Calculated properties

Compound, Symmetry, Functional, Remark, SHG tensor component d33 [pm/V], SHG tensor component d32 [pm/V], SHG tensor component d31 [pm/V]
Al2Sn2S5, "Pna21, No. 33", DFT (r2SCAN), signs depend on the cell's orientation, 22.9, 11.9, -0.91
PbGa2O4, "Ama2, No. 40", DFT (r2SCAN), signs depend on the cell's orientation, 5.20, -1.73, 0.24